At the transition-state theory on r²SCAN+rVV10 level, an Cu self-adatom at a close-packed step on Cu(100), Sn impurities filling alternate edge positions (remark: this method missed its lab check on barriers; the adatom is metastable, as it's lower once it enters or rearranges the surface; the added element's arrangement is assumed; the prefactor is assumed, and may be tenfold off) shows a per-path rate constant for interlayer exchange down the step at 25 °C of 2.7e+08 s⁻¹, a per-path rate constant for interlayer exchange down the step at 100 °C of 1.8e+09 s⁻¹, a per-path rate constant for interlayer exchange down the step at 250 °C of 1.6e+10 s⁻¹ and a per-path rate constant for interlayer exchange down the step at 400 °C of 5.4e+10 s⁻¹.